First-principles data

| Crystal | Space group | Method | Volume [Å³ per atom] |
|---|---|---|---|
| tetragonal Hf3TaC4 (hafnium tantalum carbide) | P4/mmm | HSE06 hybrid DFT | 12.1 |
| tetragonal Hg8SeTe7 | P-4m2 | r2SCAN+D3(BJ)-ATM | 34.2 |